Calculated properties

Compound & Space group & expt. & Functional & Result \\
\hline
W2TaNbC4 (tungsten tantalum niobium carbide) & Pmmm, No. 47 & - & DFT-PBEsol & volume 10.6 Å³/atom \\
anatase-type SnO2 & - & SnO2 (P42/mnm): density 6.99 g/cm³ & DFT (r2SCAN) & density 6.134 g/cm³; mean distance to the nearest neighbour 2.055 Å; lattice constant a 3.999 Å; lattice constant c 10.20 Å; mean distance from the Sn site to its 5 nearest neighbours 2.059 Å \\
W3N (tungsten nitride) & P6_322, No. 182 & - & MACE-MPA-0 (machine-learned potential) & energy of formation -0.03 eV/atom \\
In2TeMoO8 & Cmmm & - & DFT-PBEsol & energy of formation -1.56 eV/atom \\